DFT results

With r2SCAN+rVV10, we obtain for a GeSe/WSe2 heterobilayer an interlayer binding energy of 19.87 meV/Å^2, an interlayer distance of 3.39 Å and a dipole-induced potential step at the interface of 0.082 eV. Calculations on Fm-3m DyH2(111) on I41/amd TbAsO4(100) with r2SCAN+rVV10 yield a shortest distance across the interface of 2.32 Å and an interfacial dipole shift of -0.35 eV. Calculations on rhombohedral BaTiO3 (11-20)/β-ZrMo2O8 (001) with r2SCAN+rVV10 with HSE06 band edges yield a VBO (BaTiO3 − ZrMo2O8) of 1.33 eV and a CBO (BaTiO3 − ZrMo2O8) of 0.67 eV. With r2SCAN with HSE06 band edges, we obtain for Ti3Pt on amorphous SiO2 (remark: a learned potential made the glass; doubtful) a p-type barrier height of 5.569 eV. Calculations on the tetragonal Mo5Si3 (100)/orthorhombic Pd2B (010) interface with r2SCAN+rVV10 yield a separation work of 3.63 J m-2, a shortest distance across the interface of 2.17 Å and an interfacial contact potential of -0.36 eV. Calculations on the cementite-type Cr3C (010)/orthorhombic CoB (001) interface with r2SCAN+rVV10 yield a separation work of 5.64 J m-2, a shortest distance across the interface of 2.05 Å and an interfacial contact potential of -0.58 eV. With r2SCAN+rVV10 with HSE06 band edges, we obtain for the hexagonal AuSn (0001)/orthorhombic Si2N2O (100) interface (remark: this method failed a lab check: a barrier's change between two metals on one substrate) an n-type barrier height of 3.83 eV and a p-type barrier height of 2.82 eV. Calculations on the YScO3/KTaxSb1−xO3 (x = 0.75) heterojunction grown on LaAl0.5Sc0.5O3(001) with a dielectric-dependent hybrid + spin-orbit coupling yield a VBO (YScO3 − KTa0.75Sb0.25O3) of 0.455 eV, a theoretical band gap of YScO3 of 6.778 eV and a theoretical band gap of KTa0.75Sb0.25O3 of 4.253 eV.